Calculated properties

Formula	Symmetry	Theory	Remark	Result
SnHg3ZnS5	R3m	DFT-PBEsol	-	harmonic average of the effective mass of holes over crystal directions 0.175 m0
PbSb2SnO6	R3	DFT-PBEsol	-	harmonic average of the effective mass of holes over crystal directions 1.335 m0
Ba2LaSbO6	C2/m	SG4	doubtful	harmonic average of the effective mass of holes over crystal directions 9.121 m0
CsYLuF7	Amm2	SOGGA	doubtful	harmonic average of the effective mass of holes over crystal directions 6.080 m0
aluminum monoxycarbide (Al2CO)	I-42d	DFT (r2SCAN)	-	harmonic average of the effective mass of holes over crystal directions 1.308 m0; Voigt–Reuss–Hill shear modulus 89.89 GPa; isotropic Young's modulus in the Voigt–Reuss–Hill (VRH) scheme 228.9 GPa; elastic stiffness coefficient c11 215.1 GPa; elastic stiffness coefficient c12 152.8 GPa
InAl2Se3	C2/m	rVV10	-	harmonic average of the effective mass of holes over crystal directions 0.608 m0; Voigt–Reuss–Hill shear modulus 13.68 GPa; isotropic Young's modulus in the Voigt–Reuss–Hill (VRH) scheme 34.98 GPa; ν (Hill average) 0.278
Ra2YPO6	Fm-3m	hybrid DFT (HSE06)	doubtful	harmonic average of the effective mass of holes over crystal directions 2.326 m0
AlGeTe	R-3m	HLE16	-	harmonic average of the effective mass of holes over crystal directions 0.363 m0
Ga4Se3STe2	Cm	DFT-PBEsol	-	harmonic average of the effective mass of holes over crystal directions 0.393 m0; Γ-point frequency of the computational cell's topmost phonon branch 338.9 1/cm; energy of mixing ΔE_mix (reference states: Ga2Se2Te and Ga2S2Te, both in space group I41md) 0.089 meV atom⁻¹
SrGeNb2O8	C2/m	DFT-PBEsol	-	harmonic average of the effective mass of holes over crystal directions 1.530 m0; Voigt–Reuss–Hill shear modulus 29.13 GPa; isotropic Young's modulus in the Voigt–Reuss–Hill (VRH) scheme 73.09 GPa; ν (Hill average) 0.255; vL (polycrystal) 4.498 km/s
SrCu2GeS2Se2	C2	DFT (r2SCAN)	doubtful	harmonic average of the effective mass of holes over crystal directions 1.193 m0
CdHgC4N4Se2S2	C2	AM05	doubtful	harmonic average of the effective mass of holes over crystal directions 2.484 m0
K2CdZrO4	I-4	r²SCAN+D3(BJ)-ATM	doubtful	harmonic average of the effective mass of holes over crystal directions 3.028 m0
ScYTa2O8	P2	hybrid DFT (HSE06)	doubtful	harmonic average of the effective mass of holes over crystal directions 2.600 m0
CaMgIn4O8	Pm	r²SCAN+D4	doubtful	harmonic average of the effective mass of holes over crystal directions 2.529 m0
Cu2InGaO4	P-6m2	DFT-PBEsol	doubtful: two programs disagree under PBEsol	harmonic average of the effective mass of holes over crystal directions 2.954 m0